{"compound": "amorphous HfO2 surface at a coverage of 6.7 F atoms per nm²", "system": "surface Hf atom (bonded to 3 O, 4 F and H; 2.7 Å below the adsorbate-free surface's top heavy atom) beside intact adsorbed Si2H6, areal coverage of 0.84 per square nanometer", "method": "r2SCAN+rVV10", "remark": "one small patch, and a learned potential made the glass; the surface is metastable, as it has a lower form", "d_min(Hf–O) [Å]": 1.97, "maximum bond distance r_max(Hf–O) [Å]": 2.03, "d_min(Hf–F) [Å]": 2.18, "maximum bond distance r_max(Hf–F) [Å]": 2.52, "length of the Hf–H bond [Å]": 2.27}